When Ti4CSb2(0 0 1) surface (I4/mmm) (7.0 Å film) is calculated with DFT (PBEsol), the surface energy σ is 0.81 J/m².
When EuHg(1 1 0) surface (Pm-3m) (5.4 Å film) is calculated with PBEsol+SOC, the surface energy σ is 0.73 J/m².
When Ba8Mg(1 0 0) surface (I4/mmm) (14.2 Å film) is calculated with r2SCAN meta-GGA, the surface energy σ is 0.32 J/m².
We ran N12 on the (010) surface of Sc2S3 (C2/c) (10.8 Å film) (remark: doubtful: it includes the strain energy of another functional's geometry) and found that its surface energy σ is 0.35 J/m².
We ran HISS on MgScZr2(1 1 0) surface (Pmm2) (5.1 Å film) (remark: doubtful: it includes the strain energy of another functional's geometry) and found that its surface energy σ is 1.38 J/m².
When PtGeTe(0 0 1) surface (P213) (12.5 Å film) is calculated with PET-OMat-S (machine-learned potential), the surface energy σ is 0.67 J/m².
We ran DFT (PBEsol) on the (11-20) face of cesium hexafluoroiodate(V) (CsIF6) (R-3) (16.2 Å film) and found that its surface energy σ is 0.04 J/m².
When La3AgAl3Ge2(10-10) surface (P-62m) (12.6 Å film) is calculated with HSE03 (remark: doubtful: it includes the strain energy of another functional's geometry), the surface energy σ is 0.94 J/m².
When AcCN2F(0 1 0) surface (P21/m) (12.3 Å film) is calculated with r2SCAN meta-GGA, the surface energy σ is 0.75 J/m².
When the (1 0 0) face of calcium orthostannate (Ca2SnO4) (Pbam) (11.5 Å film) is calculated with optB88-vdW (remark: doubtful: it includes the strain energy of another functional's geometry), the surface energy σ is 1.89 J/m².
We ran r2SCAN+rVV10 on TiPd(1 1 0) surface (P4/mmm) (9.9 Å film) and found that its surface energy σ is 2.31 J/m².
When the (11-20) surface of ZnWN2 (P63/mmc) (4.3 Å film) is calculated with HSE06 hybrid DFT, the surface energy σ is 2.69 J/m².